r²SCAN predicts that Li2PbGeS3Se (space group Cc) has an electron effective mass of 0.39 m_0.
optPBE-vdW gives B4NP2Sb (space group Pm, no. 6) (remark: doubtful: it includes the strain energy of another functional's geometry) an E_form of 0.15 eV per atom.
r²SCAN gives TiMoTaC3 (space group P3m1, no. 156) (at 12 GPa) a DOS near EF (about ±0.2 eV) of 0.367 states/eV per atom.
DFT-LDA predicts that VNbO4 (space group P21/m, no. 11) has a magnetic moment per atom of 0.31 μ_B/atom.
GGA-PBEsol predicts that ZnMoO3 (space group R3c, no. 161) has an E_form of -1.64 eV per atom.
vdW-DF-cx gives SnAsS3 (space group C2/m, no. 12) an E_form of -0.30 eV per atom.
r²SCAN-L gives MoPd12 (space group Im-3, no. 204) a calculated bandgap of 0.00 eV.
r²SCAN0 predicts that Sn2WMoS8 (space group P3m1) (remark: doubtful: the step to a band edge, which was taken from another method's bands, may not hold here) has a calculated minimum direct band gap of 2.156 eV.
PET-MAD-S 1.6+D3(BJ) (machine-learned potential) gives 3R-Lu2CCl2 (+2% uniaxial strain along [1-100]) a mean atomic volume of 20.3 Å^3/atom.
r²SCAN gives Ta2O5 (space group Pbam, no. 55) (-1% uniaxial strain along [100]) a longest O–neighbour distance in the first coordination sphere of 2.048 Å.
GGA-PBEsol predicts that Pb5S2Se2Te (space group C2/m, no. 12) has a mass density of 8.160 g/cm^3, an average nearest-neighbor distance of 2.986 Å, a lattice parameter a of 14.27 Å, a b lattice parameter of 4.311 Å, a lattice parameter c of 10.53 Å and a β (conventional cell) of 119.5 °.
r²SCAN gives CdHfRh4Zn2 (space group P4/mmm) an E_form of -0.61 eV per atom.
HSE gives NaBaAgHfS4 (space group P-42c, no. 112) a mass density of 4.595 g/cm^3, an average nearest-neighbor distance of 2.571 Å, a lattice parameter a of 7.069 Å and a lattice parameter c of 8.316 Å.
PBEsol+DMFT predicts that SrRu2Ge2 (space group I4/mmm, no. 139) has a largest lasting magnetic moment of any d shell in the paramagnetic regime of 0.072 Bohr magnetons, a largest instantaneous d-shell magnetic moment of 1.437 Bohr magnetons and a quasi-particle mass in units of the bare band mass of 1.117.
GGA-PBEsol predicts that Y2Co2CSn2 (space group C2/m, no. 12) has an E_form of -0.53 eV per atom.
BEEF-vdW gives Ti7Te (space group Fm-3m, no. 225) (at 6 GPa) a mean atomic volume of 16.6 Å^3/atom.
MS-PBEl predicts that MnCoGe (space group P-62m, no. 189) has a calculated bandgap of 0.00 eV.
r²SCAN predicts that CaAl2Sb (space group P4/mmm, no. 123) has an E_form of -0.23 eV per atom.
HSE gives CuInSe2 (space group C2/m, no. 12) (remark: doubtful: it includes the strain energy of another functional's geometry) an energy relative to the ordered R-3m structure of 5.930 meV atom⁻¹.
PET-OMAD-S (machine-learned potential) gives In2Al2PSb3 (space group P4mm, no. 99) a mean atomic volume of 24.3 Å^3/atom.
r²SCAN predicts that Cu4Al4Se7S (space group Imm2, no. 44) has a mass density of 4.654 g/cm^3, an average nearest-neighbor distance of 2.364 Å, a lattice parameter a of 7.748 Å, a b lattice parameter of 7.786 Å, a lattice parameter c of 11.20 Å and an average Al-site bond length (4 nearest neighbors) of 2.396 Å.
HSE12s gives Cu2MoCl6 (space group R-3, no. 148) a magnetic moment per atom of 0.22 μ_B/atom.
r²SCAN+rVV10 gives HfMoS3Te (space group P3m1, no. 156) a mean atomic volume of 21.6 Å^3/atom.
r²SCAN predicts that Mn3Cr5Fe3Si5 (space group R3m) (remark: doubtful) has a spin polarization ratio near the Fermi energy of 36.77 % and a highest spin moment of any atom of 2.989 Bohr magnetons.
PBEsol+DMFT predicts that MoAu4 (space group C2/m, no. 12) (-1% biaxial strain in the (010) plane) has a largest lasting magnetic moment of any d shell in the paramagnetic regime of 1.455 Bohr magnetons, a largest instantaneous d-shell magnetic moment of 2.321 Bohr magnetons and a quasi-particle mass in units of the bare band mass of 2.032.
GGA-PBEsol predicts that MnFe5Al4 (space group P4/mmm) (remark: doubtful) has a magnetic moment per atom of 0.15 μ_B/atom.
r²SCAN predicts that Ti3Co2Au3 (space group P-62m, no. 189) (at 8 GPa) has a ΔV/V of -4.054 %.
SCAN gives Mg2CuAlS4 (space group I-42m, no. 121) (on the lattice of Mg2CuAlSe4) a calculated bandgap of 1.70 eV.
GFN1-xTB (tight binding) gives InGaP2 (space group P3m1) (-3% biaxial strain in the (0001) plane) a mean atomic volume of 23.2 Å^3/atom.
EV93 gives Co6CdHg2Si3 (space group Cmmm) a calculated bandgap of 0.00 eV.
r²SCAN+D3(BJ) predicts that Sr3Bi2O4Te2 (space group R-3m, no. 166) has a directionally averaged hole effective mass (harmonic mean) of 0.258 m_0.
HSE12s+SOC predicts that C11H12FIN4O3 (space group P1, no. 1) (at 2 GPa) has a calculated minimum direct band gap of 3.866 eV.